First-principles data

According to r²SCAN, an O atom (bonded to 2 Ga and 1 Zn; 3.68 Å from the defect) at interstitial H (charge -1; as a hydroxyl; nearest metals Zn at 2.3 Å, Zn at 2.4 Å, Ga at 2.4 Å, Zn at 2.7 Å and Zn at 2.9 Å) in a-InGaZnO (In:Ga:Zn = 1:3:6) (remark: such values missed their lab check; a learned potential made the glass; metals trap two of the electrons, and in HSE06 such forms are almost never as stable as charge +1) has a ¹⁷O C_Q of 4.68 MHz and an EFG tensor asymmetry of 0.40.
According to PBEsol + Landauer transport, the [11̄0] Σ3 asymmetric tilt GB of face-centered cubic Cu, boundary plane (771)/(113) (remark: the same calculation in r2SCAN missed its lab check) has an ASR (area-specific resistance) of 0.0950 fΩ m², a mean electron reflectivity seen from the (771) grain of 11.2 %, a mean electron reflectivity seen from the (113) grain of 8.56 % and a Landauer conductance divided by cross-sectional area of 1.040 ×10¹⁵ S/m².
At the harmonic transition-state theory on optB88-vdW//rev-vdW-DF2 level, the decomposition of adsorbed Al(acac) to adsorbed Al and adsorbed acac on the (321) surface of molybdenum (acac: acetylacetonate) (remark: the same calculation in rev-vdW-DF2 missed its lab check on barriers; the saddle has no imaginary mode on a rigid slab; DFT didn't follow the whole path) shows a log₁₀ of the forward rate constant k_f (s⁻¹) at 200 °C of 2.6, a log₁₀ of the forward rate constant k_f (s⁻¹) at 300 °C of 4.3, a log₁₀ of the forward rate constant k_f (s⁻¹) at 400 °C of 5.5 and a log10(k_rev/s⁻¹) at 300 °C, per site at unit coverages of 4.2.
At the HSE06-D3(BJ)//r²SCAN+rVV10 level, the reaction C4H10O3P* + H2 → BuPO3H2 + H* at a full inhibitor layer of butylphosphonic acid (bound by BuPO3H2 + OH* → PC4H10O3* + H2O; 4.5 per nm²) on hydroxylated m-ZrO₂(1̄11) with 4.5 bridging OH/nm² (lateral cell area: 1.33 nm²) (remark: r2SCAN+rVV10 missed its lab check on layers' densities and losses; an unconfirmed saddle; the reference surface relaxed to a lower form; the saddle may be that of another motion) shows a transition-state energy relative to the adsorbed state of 2.76 eV and a ΔE‡ relative to the separated reactants of 2.69 eV.
At the PBEsol on r²SCAN+rVV10 geometries level, a (0001)-cut slab of B4 (wurtzite, P63mc) AlN with 10 cationic layers and vacuum on both sides (unpassivated) (remark: not checked against measurements; unsure, as the film's gap is nearly or fully closed in r2SCAN+rVV10) shows a ΔE_vac (P+ surface minus P− surface) of -2.28 eV.
At the RPBE at r²SCAN's lattice level, interstitial Cu paired with a Si dopant on a Hf site (Cuᵢ–Si_{Hf}) in monoclinic hafnium(IV) oxide (charge state +1, C1 symmetry) (remark: the structure may be metastable in r2SCAN) shows a shortest Si–O bond length at the defect of 1.682 Å.
According to r²SCAN, a Cu dopant on a N site (CuN) in niobium subnitride (Nb₂N) in P3̄1m (energetically preferred site among the inequivalent ones) has a Bader charge on Cu of -1.38 e, a Cu site moment, m(Cu) of 0.0 μ_B, a relaxation volume of 13.1 Å³ and a shortest Cu-Nb interatomic distance of 2.38 Å.
According to ωB97M-V//ωB97X-D3(BJ), the gas-phase dissociative electron attachment e⁻ + InMe2(OH2) → InMe(OH2) + CH3⁻ (remark: not checked against measurements) has a reaction threshold energy from thermochemistry at 0 K of 1.13 eV.
At the rev-vdW-DF2 on r²SCAN+rVV10 geometries level, one Cl2 molecule in SiO₂ (amorphous, densified) (min.-energy site, 1 cell, d(center–nearest atom) = 2.48 Å in pristine glass, min. contact d(Cl···O) = 2.61 Å) (remark: not checked against measurements; the glass is a bond-switching model; for the intact gas, which may also react with the glass) shows an E_sol (vs. free gas, < 0 if bound) of 0.42 eV.
At the r²SCAN+rVV10//rev-vdW-DF2 level, the reaction BH2Cl* → BH2* + Cl* on Rh(211) (remark: the same calculation in rev-vdW-DF2 missed its lab check; the slab's lower magnetic state isn't used) shows an activation energy (E_a) relative to the adsorbed reactant state of 0.26 eV and an apparent activation barrier, referenced to the gas-phase reactant of -2.66 eV.
According to rev-vdW-DF2 on r²SCAN+rVV10 geometries, one Ar atom in hydrogenated amorphous silicon carbide (SiC:H) with 42% H (modelled as Si40C44H60) (at one cell's lowest site, centred 2.46 Å from the nearest atom of the undisturbed glass, closest contact Ar to H 2.56 Å) (remark: not checked against measurements; the glass is a bond-switching model) has an E_sol (vs. free gas, < 0 if bound) of -0.09 eV.
At the r²SCAN level, an In atom (bonded to 4 O and 1 H; to 5 O without the defect; 2.00 Å from the defect) at interstitial H (charge -1; as H on metal; nearest metals Ga at 1.8 Å, In at 2.0 Å, Zn at 2.3 Å, Ga at 2.9 Å and In at 3.2 Å) in amorphous InGaZnO4 (remark: not checked against measurements; a learned potential made the glass; usually not the lowest form at this charge; includes a lasting rearrangement of the glass; without the cell's charged background, about 0.2 eV higher per unit of positive charge; with the core hole its sign may differ) shows an initial-state indium 1s core-electron binding energy minus its mean value in the film without defects of 0.36 eV and an initial-state In 1s core-level shift (CLS) from the same atom's binding energy in the pristine structure of -0.37 eV.
According to r²SCAN, an Ge atom dissolved interstitially in amorphous TaN (largest interstitial voids as initial sites, relaxed, arithmetic mean over sites) (remark: a learned potential made the glass) has a q_Bader(Ge) at the energy minimum of -0.47 e, a V_Bader(Ge) at the energy minimum of 18.5 Å³, an atomic magnetic moment of Ge at a local energy minimum of 0.0 μ_B and an equilibrium distance between Ge and the closest atom of 2.42 Å.
According to HSE06 ΔSCF on r²SCAN geometries, a Ge dopant on a Si site (GeSi) in β-trisilicon tetranitride (charge -2, atom: N with 2 Si at 1.69 Å and 1 Ge at 2.01 Å, 1.8 Å from the defect) (remark: such values missed their lab check) has a N 1s core-level shift relative to the same site in the perfect crystal of -2.14 eV and a N 1s BE shift referenced to the mean over N sites in the pristine host of -2.04 eV.
According to rev-vdW-DF2, CH3NHC adsorbed on Ru(0001) has a q_ads (Bader) of -0.34 e, a work function shift on adsorption at 1 adsorbate per 1.02 nm² of -0.89 eV and a highest harmonic vibrational frequency of the adsorbate of 3366 cm^-1.
According to ωB97M-V//PBE0-D3(BJ), the gas-phase reaction [BH2(SMe)]2 → 2 BH2(SMe) (remark: not checked against measurements) has a heat of dissociation at 298 K of 82.0 kJ/mol, a Gibbs free energy of reaction at 298 K and 1 bar of 25 kJ/mol, a Gibbs free energy of reaction at 500 K and 1 bar of -13 kJ/mol and a Gibbs free energy of reaction at 700 K and 1 bar of -50 kJ/mol.